VCo₆Al₅ [#65] was studied in r2SCAN, where its average partial charge on vanadium by Bader partitioning equals 1.05 e, its average partial charge on cobalt by Bader partitioning equals -1.82 e and its average partial charge on aluminum by Bader partitioning equals 1.97 e. MgRh3Zn2 [P4/mmm] was studied in r2SCAN, where its reflectance at 450 nm equals 51 %, its reflectance at 550 nm equals 46 %, its reflectance at 633 nm equals 47 % and its reflectance at 650 nm equals 49 %. C₂₀H₁₄BrClN₂O₂ [#2] was studied in r2SCAN+rVV10 shifted to the HSE06 gap, where its 589 nm index of refraction with vibration direction approximately normal to (100) equals 1.64, its refractive index for 589 nm light polarised at an angle of 49° to the b-axis equals 1.99 and its refractive index at 30° from [001] at a wavelength of 589 nm equals 2.22. Within r2SCAN+rVV10, SrLa₅Te₈ [#82] is found to have a Sr-4d N(E_F) per eV per Sr atom of 0.24, a La-5d N(E_F) per eV per La atom of 1.07, a La-4f N(E_F) per eV per La atom of 0.34, a Te-5s N(E_F) per eV per Te atom of 0.012 and a Te-5p N(E_F) per eV per Te atom of 0.067. Within r2SCAN, VMo₃Cr₄ [#47] is found to have a mean ε2 over 800–2500 nm (interband only, no Drude term) of 28. Within r2SCAN, La₄Ni₃Au [#25] is found to have an E_f of -0.40 eV/atom. HfRh8Sb2 [Immm] was studied in r2SCAN, where its Sb NQCC (absolute value) equals 56.5 MHz and its Sb NQR frequency ν_NQR (highest line) equals 16.9 MHz. Within r2SCAN+U, Rb₄PuO₅ [#87] is found to have a nearest-neighbour Pu–O distance of 2.02 Å and a nearest-neighbour Rb–O distance of 2.79 Å. (VO)2(SeO3)3 [P21/c] was studied in r2SCAN, where its average partial charge on vanadium by Bader partitioning equals 2.32 e, its average partial charge on selenium by Bader partitioning equals 2.16 e and its average partial charge on oxygen by Bader partitioning equals -1.01 e. Within r2SCAN, Ti₂Nb₆Rh [#12] is found to have an absorptive part of the interband relative permittivity at 0.5 eV of 153, an absorptive part of the interband relative permittivity at 0.75 eV of 81, an absorptive part of the interband relative permittivity at 1 eV of 57, an absorptive part of the interband relative permittivity at 1.25 eV of 45, an absorptive part of the interband relative permittivity at 1.5 eV of 38 and an absorptive part of the interband relative permittivity at 2 eV of 29. CdSn₃I₆Br₂ [#12] was studied in r2SCAN+rVV10, where its E_above_hull equals 55 meV per atom, its E_coh equals 2.55 eV/atom, its ρ equals 5.02 g/cm^3 and its formation enthalpy with spin-orbit coupling equals -0.583 eV/atom. Within HSE06, C₁₁H₈O₃ [#15] is found to have a calculated smallest direct gap of 3.04 eV and a calculated band gap with SOC of 3.01 eV. Within r2SCAN, HoNiSn [Pnma] is found to have a nickel electric field gradient (V_zz) of 2.11 ×10²¹ V/m², a η of the EFG at Ni of 0.93, a Ni NQCC (absolute value) of 8.27 MHz, a Ni NQR frequency ν_NQR (highest line) of 4.70 MHz, a tin electric field gradient (V_zz) of 10.3 ×10²¹ V/m² and a η of the EFG at Sn of 0.08. Within r2SCAN, Ti₅TaZn₄ [#123] is found to have a net magnetic moment μ of 0.00 μB per atom. Within HSE06, C₉H₁₆O₄ [#2] is found to have a calculated E_g of 5.66 eV. Within r2SCAN+rVV10, C₁₉H₂₀O₄ [#1] is found to have a C24 of -3.7 GPa, a C25 of 2.0 GPa, a C26 of 0.9 GPa, a C34 of -4.4 GPa, a C35 of 2.1 GPa and a C36 of -1.8 GPa.